Simulation summary

* Ca, (110) surface slab, about 14 Å thick: AM05 E_vac − EF 2.74 eV
* B₂CTh (space group R3̄m): PBEsol DOS within ~0.4 eV of EF 0.235 states/eV per atom